formula, space group, system, functional, remark, result
baddeleyite-type HfO2, -, "complex formed by nitrogen replacing oxygen and nitrogen replacing oxygen (N(O)–N(O)), charge -1, spin 1/2, on the O site with 4 Hf at a mean 2.20 Å and the O site with 4 Hf at a mean 2.20 Å, about Ci symmetry", PBEsol on HSE06 geometries, this charge is never the stable one, total net spin on hafnium atoms 0.07 electrons; total net spin on nitrogen atoms 0.78 electrons; total net spin on oxygen atoms 0.16 electrons
HfZrO4, No. 7, "oxygen self-interstitial (O(i)), polar orthorhombic phase, Hf and Zr in alternate (001) planes, charge +1, spin 1/2, about C1 symmetry, nucleus: O with 1 O at 1.31 Å, 1 Hf at 2.14 Å and 1 Zr at 2.21 Å, part of the defect and with the most spin", hybrid DFT (HSE06), this charge is never the stable one, "¹⁷O hyperfine coupling (Axx + Ayy + Azz)/3 -44.5 MHz; axial component of the ¹⁷O hyperfine tensor, (A∥ − A_iso)/2 -89.9 MHz; Voronoi spin population of the atom 0.494 electrons; spin-up minus spin-down s occupation in the atom's PAW sphere 0.008 electrons; Np↑ − Np↓ in the atom's PAW sphere 0.427 electrons"
α-cristobalite SiO2(101) surface with 4.9 single silanol groups per nm², -, "Si atom (in C3H8Si; bonded to 3 C, and to O of the surface) of the adsorbed product of the step O-SiMe3* + H → O-SiMe2(CH2)* + H2 (earlier: SiMe3(NMe2) binds at O-H and loses NMe2 as HNMe2), coverage 0.61 per nm²", r²SCAN ΔSCF on r²SCAN+rVV10 geometries, not checked against measurements; the product may have lower forms, Si 2p3/2 CLS (reference: Si bonded to N and 3 C in SiMe3(NMe2) vapor) 0.81 eV; initial-state part of the Si 2p3/2 shift (relative to Si bonded to N and 3 C in gaseous SiMe3(NMe2)) 1.21 eV; final-state (screening) part of the Si 2p3/2 shift (relative to Si bonded to N and 3 C in gaseous SiMe3(NMe2)) -0.40 eV
a free-standing (010) film of 7 cation layers cut from polar orthorhombic (Pca21) ZrO2, -, "polar axis c, bare", r²SCAN+rVV10, not checked against measurements, mean cation–anion bond length in cation layer 7 (numbered from the higher-vacuum-level side) 2.088 Å
clean Mo(110) surface after uptake of 4.8 F atoms/nm², -, "reaction F(g) → F(surface), 0.84 nm² cell", RPBE//r²SCAN+rVV10, r2SCAN+rVV10 missed its lab check, "cumulative average reaction energy up to this coverage, starting from zero -4.66 eV"
alpha-Al2O3, R-3c, "interstitial N, charge -1, C1 symmetry, local vibrational mode: the highest of 2, mainly a stretch of O-N", HSE06 at r²SCAN's lattice, "its lab check passed, but had no case like this", harmonic frequency 1080 cm-1
"aqueous conversion of [Ta(C7H3NO4)(OH)3(H2O)] (pentagonal bipyramidal, singlet, ligand bound by 2 carboxyl O and 1 ring N) to [Ta(C7H3NO4)(OH)3] (octahedral, singlet, ligand bound by 2 carboxyl O and 1 ring N)", -, "balanced by liquid water; ligand, in any protonation state: dipicolinate", r²SCAN-D4/SMD//B3LYP-D4 with no outer waters, not checked against measurements, ΔG° at 25 °C 23.0 kJ/mol
Ru, P63/mmc, "in shear on (10-10) along [0001], other stresses relaxed", DFT (r2SCAN), -, shortest Ru–Ru bond length at peak stress among bonds present in the unstrained crystal 2.52 Å; maximum Ru-Ru distance at maximum stress among pairs that are neighbors at zero strain 2.93 Å